At the r²SCAN-D4//ωB97X-D3(BJ) level, the gas-phase dissociative ionization e⁻ + AlMe2(SiH3) → AlMe2 + SiH3⁺ + 2 e⁻ (remark: not checked against measurements) shows a thermochemical threshold energy at 0 K of 11.14 eV.
At the HSE06 ΔSCF on r²SCAN geometries level, an O atom (of a hydroxyl; neighbours Zn at 2.12 Å (which has 4 O), In at 2.22 Å (6 O), In at 2.23 Å (5 O); H at 0.975 Å; 0.97 Å from the defect) at interstitial H (charge +1; as a hydroxyl; nearest metals In at 2.5 Å, Zn at 2.6 Å, In at 2.8 Å, In at 2.8 Å and Zn at 2.8 Å) in non-crystalline In–Ga–Zn oxide with [In]:[Ga]:[Zn] = 3:1:1 (remark: a learned potential made the glass; includes a lasting rearrangement of the glass; without the cell's charged background, about 0.2 eV higher per unit of positive charge) shows a core-level O 1s binding-energy shift (relative to its element's mean in the defect-free film) of 1.66 eV.
According to HSE06 ΔSCF on r²SCAN+rVV10 geometries, an N atom (bonded to 2 C and Mg; one of 4 alike) of gaseous bis(N,N'-diisopropylacetamidinato)magnesium (Mg(iPr-amd)2) (single molecule in vacuum) (remark: its lab check passed, but lacked some of these elements) has a core-level N 1s binding energy (from the vacuum level, calibrated to one measured line) of 402.60 eV and a core-level N 1s binding-energy shift (relative to N bonded to 3 H in gaseous NH3) of -2.92 eV.
According to r²SCAN+rVV10, Hf0.5Zr0.5O2 in the tetragonal P42/nmc phase with 6.25% silicon substitution on the cation sublattice (Hf15Zr15Si2O64 SQS supercell, one configuration, matched to the polar phase's (111) plane at -3% biaxial strain, own lowest-energy orientation) (remark: this method missed its lab check; the tetragonal cell is distorted, and is tetragonal only on average) has a mean static permittivity (at fixed strain) of 23.7, a static permittivity normal to the film (at fixed strain, with its fourfold axis at about 55° to the film's normal) of 21.4, a lowest principal static permittivity (at fixed strain) of 18.3, a middle principal static permittivity (at fixed strain) of 21.9 and a highest principal static permittivity (at fixed strain) of 31.1.